Computed values

DFT-PBEsol gives PbZrZnO5 (space group P-1, No. 2) (remark: doubtful) an orientationally averaged electronic relative permittivity εr,∞ of 6.186 and an orientationally averaged refractive index in the long-wavelength limit of 2.487.

AK13 predicts that LiNbO3-type ZnSnO3 (space group R3c) (+1.5% uniaxial strain along [1-100]) has an orientationally averaged electronic relative permittivity εr,∞ of 4.064 and an orientationally averaged refractive index in the long-wavelength limit of 2.016.

DFT (r2SCAN) predicts that ScS2 (space group C2/m, No. 12) has an orientationally averaged electronic relative permittivity εr,∞ of 8.009 and an orientationally averaged refractive index in the long-wavelength limit of 2.830.

r2SCAN+D4 predicts that delafossite AgAlO2 (space group R-3m) has an orientationally averaged electronic relative permittivity εr,∞ of 5.333, an orientationally averaged refractive index in the long-wavelength limit of 2.309 and a linear birefringence (e-ray index minus o-ray index) of -0.101.